Formula	Space group	System	Theory	Result	lab value
Ni2PtGa	#123	(221) face	r2SCAN	γ_surf 1.81 J m-2	-
TlAgTe2	P4/nmm	-	HSE06	theoretical bandgap energy 0.00 eV	TlAgTe2 (phase not stated): band gap 0.6 eV